Within r2SCAN+rVV10, the band of the bend of CH bonded to two C and Pt (mixed with the C-C stretch of CH bonded to two C and Pt; rock of CH3 bonded to C; the 4th highest in wavenumber of 7 such; one mode per cell) at the reacting site after the step Pt(MeCp)Me3 → Pt(MeCp)Me2* + Me* on Ru(0001) with hcp-site O at one-quarter-monolayer coverage in a (2×2) arrangement (1.0 nm² cell) (remark: the product may have lower forms) is found to have a portion of the band attributable to the stated motion of 55 %.
Al(acac)(CH3)* = Al(CH3)* + acac* over Pt(111) (acac: acetylacetonate) was studied in harmonic transition-state theory on rev-vdW-DF2 (remark: this method missed its lab check on barriers; DFT didn't follow the whole path), where its 200 °C forward rate constant, log10(k/s⁻¹) equals -1.6, its 300 °C forward rate constant, log10(k/s⁻¹) equals 1.1, its 400 °C forward rate constant, log10(k/s⁻¹) equals 2.9 and its common logarithm of the rate constant of the back reaction in s⁻¹ per site, at 300 °C and unit coverages equals 11.5.
Within r2SCAN ΔSCF, a Zr atom (bonded to 7 O at 2.02 to 2.41 Å; 4.0 Å from the defect's centre; 2.7 Å into the orthorhombic Hf0.5Zr0.5O2 from the electrode's outer plane that the polarization points towards) at Cl on O's site (1.6 Å into the orthorhombic Hf0.5Zr0.5O2 from the electrode's outer plane that the polarization points towards) in a stack of orthorhombic-phase Hf0.5Zr0.5O2 with TiN(111) top and bottom electrodes (remark: atoms' shifts narrowly missed their lab check; one small model of the interface; includes a wider rearrangement of the stack; atoms move off their sites; the stack's own moments are left out; a final state screened by an electron from the metal, up to 1 eV under the poorly screened one; the oxide's binding energies are probably too high) is found to have a Zr 3d BE shift vs. ZrF4(g) (solid from E_F, gas from E_vac) of -9.21 eV.
Within r2SCAN, an extra Ta atom in amorphous Ir45Ta55 (relaxed from the largest voids, mean over sites) (remark: a learned potential made the glass) is found to have a Bader partial charge of tantalum at rest, not at the saddle point of 0.76 e, a Bader volume of Ta at its equilibrium site of 15.0 Å3, an atomic magnetic moment of Ta at a local energy minimum of 0 μB and a nearest-neighbor distance of Ta in the relaxed structure of 2.52 Å.
An N atom (in ClH2NOV; bonded to 2 H and V; donating an H bond to O) of the adsorbed product of the step O-VOCl2* + NH3 → O-VOCl(NH2)* + HCl (earlier: VOCl3 binds at O-H and loses Cl as HCl) on silanol-terminated SiO2 (α-cristobalite, (101) face) with 4.9 single ≡Si–OH sites per nm² (coverage 0.61 per nm²) was studied in HSE06 ΔSCF on r2SCAN+rVV10 geometries (remark: not checked against measurements; the product may have lower forms), where its N 1s binding energy shift relative to N bonded to 3 H in gas-phase NH3 equals -1.25 eV.
Within CCSD(T)//ωB97X-D3(BJ), the gas-phase dissociative ionization e⁻ + TiCl3(OEt) → TiCl3⁺ + OEt + 2 e⁻ (remark: not checked against measurements; some of this molecule's thresholds have a large triples correction; a structure keeps a stray imaginary mode) is found to have a thermochemical threshold at 0 K of 13.21 eV.
A pair made of a substitutional Si impurity at the Y site and a substitutional N impurity at the O site in bixbyite yttrium oxide (charge -1, spin 1/2, on the Y site with 6 O at a mean 2.28 Å, about C1 symmetry, nucleus: Y with 6 O at 2.22 to 2.78 Å, 3.89 Å from the atom with the most spin) was studied in r2SCAN on HSE06 geometries (remark: this charge is never the stable one), where its net unpaired spin inside the atomic Voronoi polyhedron equals 0.214 electrons.
The etch step (*Ge)2GeF2 + HCl(g) → (*Ge)GeClF2 + *GeH (HCl breaking the Ge-Ge back bond; once the site has reacted with 1 HF) on H/Ge(111) at a coverage of one H on every top-layer Ge atom (1.25 nm² cell) was studied in HSE06-D3(BJ)//r2SCAN+rVV10 (remark: r2SCAN+rVV10 missed its lab check on barriers), where its energy barrier from the adsorbed reactants to the transition state equals 1.78 eV, its E(TS) − E(separated reactants) equals 1.46 eV and its energy barrier for the reverse reaction equals 1.60 eV.